According to GGA-PBEsol, tetragonal Al$_2$CuPt (I$\bar{4}$m2, tetragonal) has a bulk resistivity at room temperature of 8 μΩ-cm.